Simulation summary

crystal  space group  case  theory  remark  result
ScOCl  Pmmn  sheet, 2 layers  SG4  -  EA 3.9 eV
CaY2Au3  P4/mmm, No. 123  -  PET-OMat-S (machine-learned potential)  -  bulk modulus B 64 GPa
LaScNi2Sn2(10-10) surface  P-3m1, No. 164  11.5 Å thick  HSE03  doubtful: it includes the strain energy of another functional's geometry  surface energy 1.6 J/m^2
D0c Pt3Al  -  substitutional Pd impurity at the Pt site (Pd(Pt)) (site 1 of 2), 1/24 substitution  EV93  -  density of states N(E) averaged over approximately E_F ± 0.4 eV 0.520 states/eV per atom
Ti4Pd4Zn  I4/mmm, No. 139  -  PET-OMat-S (machine-learned potential)  -  wavenumber of the lowest-lying optical phonon at the Brillouin zone centre (negative if imaginary) 71.23 cm-1
Y2IrGe  -  (010) film, slab thickness of about 8 Å, surface indexed in the ordered cell  PBEsol  -  density of states N(E) averaged over approximately E_F ± 0.2 eV 0.800 states/eV per atom
RuIr3(111) surface  Pm-3m, No. 221  4.4 Å thick  LDA  -  workfunction 5.3 eV
Sc3Zr5N8  R-3m, No. 166  neutral Zr vacancy (V(Zr)) (site 2 of 3), 32-atom host supercell, chemical potentials taken from the elemental phases  r²SCAN+SOC  -  ΔE_f 3.7 eV
m-zirconium oxide  -  substitutional Au impurity at the Zr site (Au(Zr)), 1/8 substitution  r²SCAN+D3(BJ)  -  total magnetic moment per cell 1 Bohr magnetons; maximum site-projected spin moment 0.357 Bohr magnetons
GaAl5P6  P-4m2, No. 115  substitutional B impurity at the Al site (B(Al)) (site 3 of 3), 1/20 substitution  PBEsol  -  energy of substitution 1.6 eV
FeCo4Ni8  C2/m  -  HSE06  -  magnetic moment 1.3 Bohr magnetons per atom
ordered MgBr0.5I1.5  Pm, No. 6  neutral O in an interstitial position (O(i)), simulation box of 24 atoms  SCAN+rVV10  -  calculated largest E_g near the Fermi energy 2.248 eV; calculated electronic gap between occupied and empty levels 2.248 eV
TaRu2Pt  P4/mmm, No. 123  neutral C in an interstitial position (C(i)), simulation box of 32 atoms  HSE06  -  density of states N(E) averaged over approximately E_F ± 0.4 eV 0.320 states/eV per atom
Pd3AuTe8  C2/m, No. 12  -  r2SCAN  -  density of states N(E) averaged over approximately E_F ± 0.4 eV 0.488 states/eV per atom
WPO5  C2/c  -  MS-B86bl  -  density of states N(E) averaged over approximately E_F ± 0.4 eV 0.404 states/eV per atom
post-perovskite calcium iridate(110) surface  -  6.0 Å thick  PBEsol  -  workfunction 4.5 eV
CsRbTe3(110) surface  Cmc21, No. 36  6.8 Å thick  AM05  -  ionisation energy 3.6 eV
Ta11Mo5  Pm, No. 6  -  r²SCAN+SOC  -  density of states N(E) averaged over approximately E_F ± 0.4 eV 0.990 states/eV per atom
BeHg3S4(100) surface  I-42m, No. 121  5.6 Å thick  HSE06  -  calculated E_g^dir 2.024 eV
Z phase (TaCrN)  -  (100) face, 6.0 Å thick  r2SCAN  -  calculated electronic band gap 0.0 eV
Ti2WAl  P4/mmm, No. 123  -  r²SCAN+rVV10  -  E_form -0.3 eV atom⁻¹
Nb4CoAs  P4/mcc  (101) surface, 7.8 Å film  r2SCAN  -  density of states N(E) averaged over approximately E_F ± 0.2 eV 0.838 states/eV per atom
Ti2Pt2Pd(100) surface  P4/mbm, No. 127  14.6 Å thick  PBEsol  -  workfunction 4.5 eV
Hf3PtCu2Zn3(10-10) surface  P-62m, No. 189  5.9 Å thick  r2SCAN  -  density of states N(E) averaged over approximately E_F ± 0.2 eV 1.023 states/eV per atom
ordered Sn0.125Ge0.25Si0.625  Amm2, No. 38  -  r2SCAN  -  cell parameter a 3.973 Å; length of lattice vector b 7.993 Å; lattice parameter c 11.28 Å
Ca2MnI6  -  neutral Mn vacancy in a sheet, 36-atom cell  HSE06  -  calculated largest E_g near the Fermi energy 4.020 eV; calculated electronic gap between occupied and empty levels 0.100 eV; total magnetic moment per cell 13 Bohr magnetons; maximum site-projected spin moment 4.648 Bohr magnetons
Ni2V2O7  C2  -  PBEsol  -  total magnetic moment per cell 12 Bohr magnetons; maximum site-projected spin moment 1.486 Bohr magnetons
Co4Pd(11-20) surface  R-3m, No. 166  8.9 Å thick  r2SCAN  -  density of states N(E) averaged over approximately E_F ± 0.2 eV 0.800 states/eV per atom; spin polarisation near the Fermi level -66.44 %; maximum site-projected spin moment 2.143 Bohr magnetons
BaCaAs2  P-6m2  (11-20) surface, 9.4 Å film  HSE06  -  calculated electronic band gap 0.3 eV
Li5CuO4  C2/m, No. 12  substitutional Cd impurity at the Cu site (Cd(Cu)), 1/7 substitution  LDA  doubtful: it includes the strain energy of another functional's geometry  energy of substitution 0.9 eV
Ru7Co3  P-6m2, No. 187  substitutional Ga impurity at the Co site (Ga(Co)) (site 2 of 2), 16.7% Ga-doped  HSE06  -  density of states N(E) averaged over approximately E_F ± 0.4 eV 0.578 states/eV per atom; spin polarisation near the Fermi level 7.83 %; total magnetic moment per cell 11.2 Bohr magnetons; maximum site-projected spin moment 2.326 Bohr magnetons
NbSnS2Se2  P-3m1, No. 164  -  HSE06+D3(BJ)  -  density of states N(E) averaged over approximately E_F ± 0.4 eV 0.233 states/eV per atom